Calculated properties

r2SCAN predicts that a Ga atom (bonded to 4 O; 3.81 Å from the defect) at an O vacancy holding two H (charge 0; as two H on metals; the missing O was bonded to 1 Ga and 2 Zn; nearest metals Zn at 1.5 Å, Zn at 2.7 Å, Zn at 2.8 Å, Zn at 3.5 Å and Ga at 3.5 Å) in InGaZnO4 in the amorphous state (remark: such values missed their lab check; a learned potential made the glass; the structure isn't a minimum in HSE06; includes a lasting rearrangement of the glass) has a nuclear quadrupole coupling constant C_Q of ⁷¹Ga of 14.2 MHz and a quadrupolar asymmetry of 0.47.